Calculated properties

compound, system, functional, remark, "formation energy taking HCl(g), SiH4(g) and H2(g) as reference states [eV]", weakening of adsorption relative to the clean surface (positive if weaker) [eV]
"SiHCl2(ads) on (Co,Si)-terminated CoSi(100) with Cl preadsorbed at 8.5 nm⁻²", simulation cell of 1.17 nm² in the surface plane, rev-vdW-DF2, "this method missed its lab check on clean surfaces; the surface itself rearranges; the layer rearranges into a higher form than its reference, and a lower one may exist", -0.77, 2.35